PBEsol run on Lu2ScSn3O6 (space group C2/m) finished: lattice constant a = 5.706 Å, lattice constant b = 9.874 Å, lattice constant c = 6.995 Å, density = 7.418 g/cm³, mean distance to the nearest neighbour = 2.181 Å, β of the conventional cell = 105.8 °
r2SCAN run on Ta6CN2 (space group P312, #149) finished: lattice constant a = 5.324 Å, lattice constant c = 4.920 Å, density = 15.48 g/cm³, mean distance to the nearest neighbour = 2.161 Å
r2SCAN run on LiBeP (space group F-43m, #216) finished: lattice constant a = 5.363 Å, density = 2.020 g/cm³, mean distance to the nearest neighbour = 2.322 Å [observed: LiBeP (anti-PbFCl type, P4/nmm): density 1.98 g/cm³]
r2SCAN run on In5N4P (space group R3m, #160), uniaxial [0001] strain of -2.25% finished: lattice constant a = 3.657 Å, lattice constant c = 44.45 Å, density = 6.397 g/cm³, mean distance to the nearest neighbour = 2.183 Å, shortest distance from N to its first shell of neighbours = 2.133 Å, longest distance from N to its first shell of neighbours = 2.205 Å
HSE06 run on TlScF6 (space group R-3, #148), 15 GPa finished: lattice constant a = 4.794 Å, lattice constant c = 14.40 Å, density = 6.313 g/cm³, mean distance to the nearest neighbour = 1.989 Å, shortest distance from Sc to its first shell of neighbours = 1.972 Å, longest distance from Sc to its first shell of neighbours = 1.972 Å
r2SCAN run on MgPbCdSnTe4 (space group P2/m, #10) finished: lattice constant a = 7.657 Å, lattice constant b = 4.419 Å, lattice constant c = 7.667 Å, density = 6.610 g/cm³, mean distance to the nearest neighbour = 3.082 Å, β of the conventional cell = 109.6 °
HSE06 run on Ga6P2As3Sb (space group P-4m2) finished: lattice constant a = 4.020 Å, lattice constant c = 17.06 Å, density = 4.979 g/cm³, mean distance to the nearest neighbour = 2.443 Å, shortest distance from Sb to its first shell of neighbours = 2.588 Å, longest distance from Sb to its first shell of neighbours = 2.588 Å
r2SCAN run on LaY3Pd4O10 (space group Pm), -2.4% biaxial strain in the (001) plane finished: lattice constant a = 6.320 Å, lattice constant b = 5.379 Å, lattice constant c = 6.680 Å, density = 7.251 g/cm³, mean distance to the nearest neighbour = 2.082 Å, shortest distance from Pd to its first shell of neighbours = 2.001 Å
HSE06 run on PbSn2S2Se (space group Cmc21, #36) finished: lattice constant a = 17.95 Å, lattice constant b = 6.174 Å, lattice constant c = 6.076 Å, density = 5.797 g/cm³, mean distance to the nearest neighbour = 2.725 Å
r2SCAN run on Ag2CdSnSSe3 (space group Cm, #8) finished: lattice constant a = 8.343 Å, lattice constant b = 8.447 Å, lattice constant c = 7.416 Å, density = 5.484 g/cm³, mean distance to the nearest neighbour = 2.520 Å, β of the conventional cell = 124.0 °
r2SCAN run on barium antimonate (BaSb2O6) (space group P4/mmm, #123) finished: lattice constant a = 3.948 Å, lattice constant c = 8.075 Å, density = 6.293 g/cm³, mean distance to the nearest neighbour = 2.058 Å, shortest distance from Sb to its first shell of neighbours = 1.890 Å, longest distance from Sb to its first shell of neighbours = 2.148 Å
HSE06 run on BaSbAsO6 (space group P312, #149), 4 GPa finished: lattice constant a = 5.070 Å, lattice constant c = 5.692 Å, density = 5.635 g/cm³, mean distance to the nearest neighbour = 1.939 Å, shortest distance from O to its first shell of neighbours = 1.833 Å, longest distance from O to its first shell of neighbours = 1.972 Å
HSE06 run on ilmenite-type MnNiO3 (space group R-3, #148) finished: lattice constant a = 4.884 Å, lattice constant c = 13.62 Å, density = 5.725 g/cm³, mean distance to the nearest neighbour = 1.897 Å, shortest distance from Mn to its first shell of neighbours = 1.873 Å, longest distance from Mn to its first shell of neighbours = 1.903 Å [observed: a = 4.905 Å (ilmenite, 298 K)]
r2SCAN run on Sc2HfN (space group Immm, #71), biaxially strained by +1.2% in the (001) plane finished: lattice constant a = 3.343 Å, lattice constant b = 4.431 Å, lattice constant c = 9.955 Å, density = 6.360 g/cm³, mean distance to the nearest neighbour = 2.233 Å, shortest distance from N to its first shell of neighbours = 2.216 Å
r2SCAN run on Ca3CoC4 (space group C2/m, #12) finished: lattice constant a = 15.19 Å, lattice constant b = 3.588 Å, lattice constant c = 4.614 Å, density = 3.087 g/cm³, mean distance to the nearest neighbour = 1.835 Å, β of the conventional cell = 103.6 °
r2SCAN run on Ta4ZrNbW2Co4 (space group Amm2, #38), biaxially strained by +0.75% in the (001) plane finished: lattice constant a = 4.997 Å, lattice constant b = 8.741 Å, lattice constant c = 8.434 Å, density = 13.62 g/cm³, mean distance to the nearest neighbour = 2.557 Å, shortest distance from Nb to its first shell of neighbours = 2.618 Å